Computed values

| compound | space group | theory | remark | result | measured |
|---|---|---|---|---|---|
| Rb2AtI6Br | P1 | r2SCAN+rVV10 | without LO-TO splitting | highest zone-center phonon 171 cm⁻¹ | - |
| W2Re2Al11 | P-1 | r2SCAN | - | density 7.48 g/cm³; energy above competing phases 16 meV/atom; cohesive energy 4.98 eV/atom; states at Fermi level 0.13 per eV per atom | - |
| Ag₃Cs₄Cl₃ | R3̄m, no. 166 | vdW-DF-cx | - | volume 37.1 Å³ per atom | - |
| K2PtH4 | P42/mnm | DD-r2SCANH with spin-orbit coupling | - | theoretical band gap 5.84 eV | - |
| LiY3SiSe6S | P63 | r2SCAN, for one domain at 0 K | - | size of the longitudinal piezoelectric coefficient d along c 117.4 pC/N | - |
| Pt₃PdLi₄H₄ | P4mm, no. 99 | vdW-DF-cx | - | formation energy -0.40 eV per atom | - |
| Cs2Na3(CN2)2(N3) | P1 | r2SCAN | - | formation energy -0.42 eV per atom | - |
| OsIrO₄ | Cmmm, no. 65 | r2SCAN | - | largest atomic moment 0.25 μB; magnetisation 0.00 T; size of the spin polarisation at Fermi level 0.0 %; lead of parallel spins over the best other order -9.7 meV per magnetic atom | - |
| Ba2ZrS4 | I4/mmm | r2SCAN+rVV10 | - | theoretical band gap 0.89 eV | - |
| VTaLi₂O₆ | R3, no. 146 | r2SCAN | - | volume 9.9 Å³ per atom | - |
| RuRhSb2 | P21 | r2SCAN | - | volume 18.0 Å³ per atom | - |
| Pb₂Li₃Cl₇ | C2/m, no. 12 | r2SCAN+rVV10 | - | density 4.43 g/cm³; cohesive energy 3.46 eV/atom | - |
| CuBr-IV | P4/nmm, no. 129 | HSE06 | - | theoretical band gap 2.52 eV | CuBr (F-43m): band gap 2.94 eV (298 K) |
| RbAsSe₂ | P1̄, no. 2 | evGW0 | - | theoretical band gap 2.83 eV | - |
| SnP2S6 | R3 | r2SCAN+rVV10 | without LO-TO splitting | highest zone-center phonon 565 cm⁻¹ | - |
| SnTiO₄ | Cmm2, no. 35 | r2SCAN | - | theoretical band gap 2.42 eV | - |